DFT results

(111)-oriented polar orthorhombic Hf0.5Zr0.5O2 (space group Pca2_1) between short-circuited (0001)-oriented ruthenium electrodes, 6 cation planes thick, ordered alloy, hcp Ru strained to fit the film, abrupt single-domain model, polarization counted from cubic fluorite, with Ta in place of all the outermost cations and 1/2 O added for each outermost cation at its top interface, polarized away from the top interface, at the interface that the polarization points toward by r2SCAN+rVV10 (remark: not checked against measurements) => 2D density of Hf(film)···Ru(electrode) close contacts 13.3 per nm², length of the shortest contact between hafnium in the film and ruthenium in the electrode 2.97 Å, average Hf–Ru contact length (Hf in the film, Ru in the electrode) 3.27 Å